Computed values

Within r²SCAN, an In atom (bonded to 6 O; 3.50 Å from the defect) at an O vacancy holding one H (charge +1; as H on metal; the missing O was bonded to 3 In and 1 Zn; nearest metals In at 2.1 Å, In at 2.2 Å, Zn at 2.6 Å, In at 2.7 Å and Zn at 2.9 Å) in amorphous In-Ga-Zn oxide (In:Ga:Zn = 3:1:1) (remark: such values missed their lab check, which had only other elements; a learned potential made the glass) is found to have a C_Q(¹¹⁵In) of -121 MHz and an asymmetry parameter of the nuclear quadrupole interaction of 0.61.

A C atom (bonded to H and 2 C, and to Si of the surface) of intact adsorbed Ru(EtCp)2 on clean NiSi(010) (Pnma setting, b the shortest axis) (coverage 0.44 per nm²) was studied in r2SCAN ΔSCF on r2SCAN+rVV10 geometries (remark: not checked against measurements; the thin slab distorts; the surface is metastable, as it has a lower form; partly dissociated, with a bond stretched by over 18%), where its C 1s core-level shift (CLS), vacuum-aligned by adding the adsorbate-free surface's work function, referenced to C bonded to H, 2 C and Ru in an isolated Ru(EtCp)2 molecule (heavy-neighbour distances 1.43, 1.43 and 2.18 Å) equals -0.86 eV, its initial-state part of the C 1s shift (relative to C bonded to H, 2 C and Ru in gaseous Ru(EtCp)2, 1.43, 1.43 and 2.18 Å from its heavy neighbours, after adding the adsorbate-free surface's work function) equals 1.11 eV and its final-state (screening) part of the C 1s shift (relative to C bonded to H, 2 C and Ru in gaseous Ru(EtCp)2, 1.43, 1.43 and 2.18 Å from its heavy neighbours, after adding the adsorbate-free surface's work function) equals -1.97 eV.

Within harmonic transition-state theory on RPBE//rev-vdW-DF2, the reaction MoCl4* → MoCl3* + Cl* on Mo(110) precovered with 14.3 Al per nm² (1.12 nm² cell) (remark: may be too fast, as any rise to the separated fragments isn't counted; further bonds break past the saddle) is found to have a log10 of the reaction probability per incident gas molecule at 300 °C of 0.0.

Within rev-vdW-DF2, the band of the Si-H stretch of SiH bonded to three Si (3 modes per cell) at the reacting site after the step Si-H* + Hf(OMe)4 → Si-Hf(OMe)3* + MeOH on H-terminated Si(100)-(2×1) (one H per dimer atom) (1.2 nm² cell) (remark: the product may have lower forms) is found to have an average length of the bonds undergoing the stretching vibration of 1.510 angstrom.

Within LAK on r2SCAN geometries, a Ga atom (neighbours O at 1.87, 1.88 and 1.90 Å; H at 1.54 Å; nearest metal Zn at 3.08 Å; 1.54 Å from the defect) at an O vacancy holding two H (charge 0; as two H on metals; the missing O was bonded to 2 Ga and 1 Zn; nearest metals Ga at 1.8 Å, Ga at 2.1 Å, Zn at 2.1 Å, Ga at 3.5 Å and Zn at 3.7 Å) in amorphous Ga-Zn-O with Ga:Zn = 1:1 (remark: such values missed their lab check; a learned potential made the glass) is found to have a NQCC C_Q for Ga-71 of 32.2 MHz and an asymmetry parameter of the nuclear quadrupole interaction of 0.86.

The band of the O-H stretch of weakly hydrogen-bonded OH bonded to Hf and Si (one mode per cell) at the reacting site before the step (O)2HfCl2* + H2O → (O)2HfCl(OH)* + HCl (earlier: HfCl4 binds at O-H and loses Cl as HCl, then the grafted group loses Cl as HCl to another O-H) on amorphous SiO$_{2}$ with 4.1 OH/nm² (1.5 nm² cell) was studied in r2SCAN+rVV10 (remark: one small patch, and a learned potential made the glass), where its average length of the bonds undergoing the stretching vibration equals 0.971 angstrom, its longitudinal interatomic force constant (Cartesian IFC) of the bond equals 45.1 eV/Å² and its H···Cl hydrogen-bond length equals 2.37 angstrom.

Within HSE, substitutional Re on the In site in freestanding InSe monolayer (remark: a hybrid suits the metal reservoir poorly; a lower bound, as the guest's own compounds aren't counted; not checked against measurements) is found to have a formation energy E$_{f}$ of the neutral defect in the In-rich limit, relative to hcp Re of 3.92 eV and a formation energy E$_{f}$ of the neutral defect in the Se-rich limit, relative to hcp Re of 2.63 eV.

Within r2SCAN ΔSCF on r2SCAN+rVV10 geometries, a surface Ge atom (bonded to 3 Ge, and to I of the adsorbate; 0.5 Å below the adsorbate-free surface's top heavy atom) beside reacted HI (split into I (on Ge) and H (on Ge)) on bare (100)-oriented germanium surface with asymmetric dimers in a primitive (2×2) pattern (coverage 0.78 per nm²) (remark: its lab check passed, but had no case like this; a 3p hole stands in for the 3d one; other products may be lower) is found to have a Ge 3d5/2 BE (vs. E$_{vac}$ of the adsorbate-free surface, one-point calibration to experiment) of 34.10 eV, a XPS chemical shift of Ge 3d5/2 from the substrate component of 0.30 eV, an initial-state component of the Ge 3d5/2 binding energy shift with respect to the substrate line of 0.17 eV and a final-state relaxation term in BE(Ge 3d5/2) − BE(substrate Ge 3d5/2) of 0.13 eV.

Within r2SCAN+rVV10, an α-In$_{2}$Se$_{3}$-type Ga$_{2}$Te$_{3}$ monolayer (relaxed from a polar start, fourfold metal below and sixfold above) (remark: the polar form is unstable; another form is lower than the polar one) is found to have an in-plane lattice parameter a of 4.093 angstrom.

Within r2SCAN with a full core hole, an O atom (neighbours Ga at 1.90 Å (which has 4 O), Ga at 1.91 Å (4 O), Zn at 1.95 Å (4 O), Zn at 2.27 Å (4 O); 1.59 Å from the defect) at an O vacancy (charge +2; the missing O was bonded to 1 In, 1 Ga and 2 Zn; nearest metals Zn at 2.1 Å, Zn at 2.3 Å, Ga at 2.3 Å, In at 2.6 Å and Ga at 2.9 Å) in amorphous indium gallium zinc oxide with an atomic ratio of In:Ga:Zn = 1:1:4 (remark: such values missed their lab check; a learned potential made the glass) is found to have an E$_{onset}$(with defect) − E$_{onset}$(without defect) for the same atom's O K-edge absorption of 0.50 eV and an O K-edge absorption centroid shift relative to the same atom without the defect of -0.37 eV.

a parallel bilayer of CdI2-type ZnCl2 on HfS2 midway between AbC AbC and AbC BcA stacking (sites lettered from the bottom, anions in capitals, strained to a common lattice) was studied in r2SCAN+rVV10 (remark: not checked against measurements), where its energy difference ΔE from the AbC AbC configuration equals 14.68 meV per unit cell, its interlayer gap Δz between the interfacial atomic planes equals 3.195 angstrom and its electrostatic potential difference (vacuum above minus vacuum below) equals 67.6 mV.

an extra beryllium atom in fluorosilicate glass (SiOF) with F content of 7% (charge +1, Fermi level at mid-gap, mean over cells' lowest sites) was studied in HSE06 on r2SCAN geometries (remark: not checked against measurements; the glass is a bond-switching model), where its solution energy with a gas-phase Be atom as reference equals -2.06 eV.

Within RPBE on r2SCAN+rVV10 geometries, a polar Pca2_1 HfO$_{2}$(001) slab between the (110) faces of two tungsten electrodes shorted together (8 cation planes thick, bcc W strained to fit the film, abrupt single-domain model, polarization counted from cubic fluorite, with 1 O removed for each outermost cation at its top interface, polarized away from the top interface) (remark: not checked against measurements; includes any change in the interface's reconstruction) is found to have a reduction energy of the stoichiometric interface (relative to O$_{2}$ at 0 K, uncorrected) of 3.62 eV per O removed.

Within HSE, a rhodium-for-hafnium substitution in HfZrO$_{4}$ in Pc (net spin 0 μB at charge -3 and 1 μB at charge -4, in a metastable form at charge -3) (remark: it has rearranged away from the named sites; one charge is never the lowest (negative U); the host also self-traps holes; such barriers missed their lab check, and real ones can be far lower) is found to have a Marcus barrier height for hole trapping at the defect with charge -4 of 1.82 eV.

Within RPBE//rev-vdW-DF2, CH$_{2}$CH$_{2}$I on Ru(0001) with 9.8 preadsorbed O atoms per nm² (1.02 nm² cell) (remark: the same calculation in rev-vdW-DF2 missed its lab check on clean surfaces) is found to have a formation energy referenced to gas-phase CH$_{4}$, HI and H$_{2}$ of 2.54 eV.

gaseous SnH2Et2 (name: diethyldihydridotin) was studied in binary-encounter-Bethe (BEB) theory on G0W0 levels//ωB97X-D3(BJ) (remark: not checked against measurements), where its electron-impact ionisation rate coefficient for Maxwellian electrons at kT = 2 eV equals 4.4e-16 m³/s, its electron-impact ionisation rate coefficient for Maxwellian electrons at kT = 3 eV equals 3.7e-15 m³/s, its electron-impact ionisation rate coefficient for Maxwellian electrons at kT = 5 eV equals 2.5e-14 m³/s and its electron-impact ionisation rate coefficient for Maxwellian electrons at kT = 10 eV equals 1.3e-13 m³/s.

Within r2SCAN+rVV10, the reaction Mg(C5H5)2(g) → MgC5H5* + C5H5* (dissociative adsorption; MgC5H5 goes to the Ga atom and C5H5 to the N atom) at two top atoms that face each other across a trough (bare Ga and bare N) on clean GaN (11-20) facet (1.14 nm² cell) (remark: not checked against measurements) is found to have an adsorption energy before reaction (negative if bound) of -1.88 eV.

Within optB88-vdW//rev-vdW-DF2, HfNF$_{2}$ on the Hf/N-terminated (100) surface of HfN (remark: the same calculation in rev-vdW-DF2 missed its lab check) is found to have an E$_{f}$ (vs. Hf(s), HF(g), NH$_{3}$(g), H$_{2}$(g)) of -5.70 eV.

Within HSE06 ΔSCF on r2SCAN geometries, a complex of a scandium-for-hafnium substitution and a titanium-for-hafnium substitution in baddeleyite-type HfO$_{2}$ (charge -1, atom: Sc with 7 O at 2.06 to 2.31 Å, part of the defect) (remark: such values missed their lab check, which had only other elements) is found to have a Sc 2p BE shift referenced to the scandium-on-hafnium defect with charge -1 of 0.15 eV.

The ligand transfer O* + POCl3 → O-POCl2* + Cl*, which hands Cl to a top In atom (originally bonded to 5 O) on bare bixbyite In$_{2}$O$_{3}$(111) surface (1.78 nm² cell) was studied in rev-vdW-DF2//r2SCAN+rVV10 (remark: not checked against measurements; the ligand ends on another atom), where its reaction energy ΔE$_{r}$ from the isolated reactants to the product equals -2.57 eV and its product energy relative to the isolated reactants, at the most favourable site found equals -2.90 eV.

Within LAK with a full core hole on r2SCAN geometries, an O atom (neighbours In at 2.02 Å (which has 4 O), In at 2.08 Å (6 O), In at 2.18 Å (6 O)) in amorphous indium gallium zinc oxide with an atomic ratio of In:Ga:Zn = 2:3:1 (defect-free, quenched sample 4, 1 eV broadening, energy scale calibrated to ZnO's measured peak) (remark: not checked against measurements; a learned potential made the glass) is found to have an O K-edge absorption cross section at the 1st of 4 peaks of 1.02 Mb, an O K-edge XAS peak cross-section (peak 2 of 4) of 0.71 Mb, an O K-edge XANES peak cross-section (peak 3 of 4) of 0.49 Mb and an O K-edge XAS intensity at the top of peak 4 of 4 (as a cross section) of 0.49 Mb.

Within binary-encounter-Bethe (BEB) theory on G0W0 levels//ωB97X-D3(BJ), gaseous GeBr2I2 (name: dibromodiiodogermane) (remark: not checked against measurements) is found to have a total electron-impact ionization cross section at 100 eV of 20.3 Å², a total electron-impact ionization cross section at 200 eV of 14.8 Å², a total electron-impact ionization cross section at 500 eV of 8.08 Å² and a total electron-impact ionization cross section at 1000 eV of 4.76 Å².

Within r2SCAN+rVV10, Ruddlesden-Popper-type Sr$_{4}$Ti$_{3}$O$_{10}$ with calcium substituting for 1 of the strontium atoms in 2 formula units (stress-free, space group P1) (remark: not checked against measurements) is found to have an effective CN of Ca atoms of 7.2, a maximum displacement of calcium atoms from their ideal sites of 0.17 angstrom, an average distance from Ti to its bonded neighbors of 1.950 angstrom, a shortest nearest-neighbour bond length at Ti sites of 1.903 angstrom, an effective CN of Ti atoms of 6 and a maximum displacement of titanium atoms from their ideal sites of 0.10 angstrom.

a shorted capacitor of polar (Pca21) Hf0.5Zr0.5O2 (001) on Ti-ended TiN(111) and under Mo(110) (8 cation planes thick, ordered alloy, rock-salt TiN and bcc Mo strained to fit the film, abrupt single-domain model, polarization counted from cubic fluorite, polarized toward the top interface) was studied in LDA on r2SCAN+rVV10 geometries (remark: the same calculation in HSE06 missed its lab check), where its Schottky barrier for electrons Φ$_{Bn}$ (P away from the contact) equals 0.80 eV, its Schottky barrier for electrons Φ$_{Bn}$ (P toward the contact) equals 1.35 eV, its Φ$_{p}$ (P pointing away from the interface) equals 3.20 eV and its hole barrier Φ$_{h}$ at the interface with positive bound polarization charge equals 2.65 eV.

Within r2SCAN+rVV10, polar orthorhombic (Pca21) ZrO2 with La on 3.12% of the cation sites, Sc on 3.12% of the cation sites and compensating vacancies on 1.56% of the O sites (stress-free, one quasi-random Zr30LaScO63 cell, single domain, axis 1 the long one and 3 along the polarization as counted from fluorite) (remark: not checked against measurements) is found to have a piezoelectric modulus e$_{33}$ of -1.65 C m⁻², a piezoelectric modulus e$_{31}$ of -1.52 C m⁻², a piezoelectric modulus e$_{32}$ of -2.02 C m⁻², a piezoelectric modulus e$_{15}$ of -0.24 C m⁻² and a piezoelectric modulus e$_{24}$ of 0.65 C m⁻².

Within HSE06 on r2SCAN geometries, an O atom (bonded to 2 In and 1 Ga at 1.82 to 2.13 Å) in amorphous In-Ga-O with In:Ga = 3:1 (defect-free, quenched sample 8) (remark: such values missed their lab check; a learned potential made the glass) is found to have a nuclear quadrupole coupling constant C_Q of ¹⁷O of 5.80 MHz.

Within BEEF-vdW on rev-vdW-DF2 geometries, an ordered monolayer of the carboxylic acid C9H18O2 (R-COOH → RCOO* + H*, R = octyl, H* on a surface anion) on bare rutile GeO2(110) (3.74 molecules per nm², 2 per cell) (remark: not checked against measurements; sensitive to the slab's thickness) is found to have a reaction energy per molecule relative to the uncoated surface and gas-phase molecules (negative = favorable) of -1.99 eV.

a cluster of 6 Sb atoms on the clean β-Si$_{3}$N$_{4}$(0001) surface (unreacted with the surface) was studied in r2SCAN+rVV10 (remark: this method missed its lab check; a larger cell may hold a lower, longer shape; the surface is metastable, as it has a lower form; the flat form isn't level), where its ΔE(upright or heaped − flat-lying) equals 0.21 eV.

A Zn atom (neighbours O at 1.92, 1.93, 1.93 and 2.25 Å; nearest metal In at 3.23 Å; 2.86 Å from the defect) at interstitial H (charge +1; as a hydroxyl; nearest metals In at 2.5 Å, In at 2.6 Å, Zn at 2.7 Å, In at 2.8 Å and Zn at 2.9 Å) in amorphous In-Zn-O with In:Zn = 2:1 was studied in LAK ΔSCF on r2SCAN geometries (remark: not checked against measurements; a learned potential made the glass; without the cell's charged background, about 0.2 eV higher per unit of positive charge), where its ΔE$_{B}$(Zn 2p) with respect to the pristine-film Zn average equals 0.09 eV.

A complex of a gallium-for-silicon substitution and a titanium-for-silicon substitution in 4H-SiC (4H polytype, charge 0, spin 1/2, on the hexagonal site of Si and the quasi-cubic site of Si, about Cs symmetry, nucleus: Ti with 4 C at 1.97 to 2.01 Å, part of the defect, 3.7 Å from the atom with the most spin) was studied in DD-PBE0 on HSE06 geometries (remark: probably depends on the cell's size), where its net spin within the atom's Voronoi cell equals 0.000 electrons.

An ordered monolayer of the thiol C11H24S (R-SH → RS* + ½ H2, R = undecyl) on bare Ir(111) was studied in rev-vdW-DF2 (remark: not checked against measurements; a thicker slab probably binds a little more strongly; a small difference, which magnifies errors), where its ΔE per added molecule (3.93 → 4.49 molecules/nm², ΔE < 0 favorable) equals -2.0 eV and its ΔE per added molecule (4.49 → 5.24 molecules/nm², ΔE < 0 favorable) equals -1.5 eV.

Within r2SCAN+rVV10, layered hexagonal (held flat) AlN with In on 12.5% of the cation sites and Gd on 12.5% of the cation sites (stress-free, one quasi-random Al36In6Gd6N48 cell) is found to have a Q$_{Bader}$(Al), mean of 2.50 e, a Q$_{Bader}$(Gd), mean of 1.86 e, a Q$_{Bader}$(In), mean of 1.61 e and a Q$_{Bader}$(N), mean of -2.31 e.